O vacancy with added NH near the interface of SiO2 on the polar faces of 4H-SiC, 0.7 Å from interface 2 on the amorphous SiO₂ side, C-face (000-1) 4H-SiC/SiO₂ interface / HSE06 (remark: one site in one model; this method missed its lab check) / A_iso(14N) of the atom with the highest spin population, q = +1 22.3 MHz
substitutional N on an O site near the amorphous Al₂O₃/amorphous InGaZnO₄ interface, 5.2 Å from interface 2 in a-Al₂O₃, coordinated by 3 Al / HSE06 (remark: one site in one model; this method missed its lab check) / A_iso(14N) of the atom with the highest spin population, q = +2 29.2 MHz
Ga vacancy near the interface of coherently strained Al₀.₅Ga₀.₅N on GaN(0001), d = 4.2 Å from interface 2 into GaN, (000-1) N-face of GaN abutting Al₀.₅Ga₀.₅N, NN: 4 N / HSE06 (remark: one site in one model; this method missed its lab check) / A_iso(14N) of the atom with the highest spin population, q = -1 18.8 MHz
an O vacancy with 2 N in place of 2 O beside it near the interface of amorphous SiO2 on amorphous InGaZnO4, 6.4 Å into the amorphous InGaZnO4 from interface 1 / HSE06 (remark: one site in one model; this method missed its lab check) / A_iso(14N) of the atom with the highest spin population, q = +4 19.5 MHz
near-interface O vacancy with added NH, for a-HfO₂ on a-In₂O₃, at a depth of 1.0 Å in amorphous HfO₂ from interface 1 / HSE06 (remark: one site in one model; the passivant doesn't stay bonded at the defect; the defect moves or rebonds away from this site; its depth differs with its charge; this method missed its lab check) / A_iso(14N) of the atom with the highest spin population, q = +5 42.8 MHz
an O vacancy with added N near the interface of amorphous ZrO2 on amorphous Al2O3, 0.1 Å into the amorphous Al2O3 from interface 1 / HSE06 (remark: one site in one model; the defect moves or rebonds away from this site; its depth differs with its charge; this method missed its lab check) / A_iso(14N) of the atom with the highest spin population, q = +4 38.8 MHz
substitutional N on an O site near the amorphous HfO₂/amorphous InGaZn₄O₇ interface, 5.5 Å from interface 2 in a-HfO₂, coordinated by 4 Hf / HSE06 (remark: one site in one model; this method missed its lab check) / A_iso(14N) of the atom with the highest spin population, q = +3 23.8 MHz
interstitial oxygen close to the interface between Al₂O₃ and GaN(0001), 5.4 Å into the GaN from interface 2, the N face, (000-1), of GaN against Al2O3, bonded to 4 Ga at charge +2, bonded to 2 Ga + 1 N at charge 0 / HSE06 (remark: one site in one model; the defect moves or rebonds away from this site; this method missed its lab check) / A_iso(14N) of the atom with the highest spin population, q = +1 28.0 MHz
an Al vacancy near the interface of Si3N4 on the polar faces of Al0.25Ga0.75N, 1.4 Å into the Al0.25Ga0.75N from interface 2, the N face, (000-1), of Al0.25Ga0.75N against Si3N4, at a site bonded to 4 N / HSE06 (remark: one site in one model; this method missed its lab check) / A_iso(14N) of the atom with the highest spin population, q = -1 35.4 MHz
V_Al near the SiO₂/Al₀.₂₅Ga₀.₇₅N interface on the polar faces of Al₀.₂₅Ga₀.₇₅N, d = 3.9 Å from interface 2 into Al₀.₂₅Ga₀.₇₅N, (000-1) N-face of Al₀.₂₅Ga₀.₇₅N abutting SiO₂, NN: 4 N / HSE06 (remark: one site in one model; the defect moves or rebonds away from this site; this method missed its lab check) / A_iso(14N) of the atom with the highest spin population, q = +2 52.2 MHz
Ga vacancy with 3 extra H atoms near the Al₂SiO₅/GaN(0001) interface, Ga-face GaN(0001)/Al₂SiO₅, interface no. 1, 3.5 Å on the GaN side / HSE06 (remark: one site in one model; its depth differs with its charge; this method missed its lab check) / A_iso(14N) of the atom with the highest spin population, q = +3 30.0 MHz
N_O-H complex near the a-HfO₂/a-InGa₃Zn₂O₈ interface, at a depth of 0.6 Å in amorphous InGa₃Zn₂O₈ from interface 1 / HSE06 (remark: one site in one model; the passivant doesn't stay bonded at the defect; this method missed its lab check) / A_iso(14N) of the atom with the highest spin population, q = +1 26.5 MHz